{"compound": "AsBIn2P2", "space_group": "Imm2, No. 44", "method": "DFT (PBE)", "remark": "without LO-TO splitting", "top optical phonon [cm-1]": 679}
{"compound": "Bi3Ge4InTe10", "space_group": "Pm, No. 6", "method": "PET-MAD-S 1.6 (machine-learned potential)", "remark": "without LO-TO splitting", "top optical phonon [cm-1]": 167}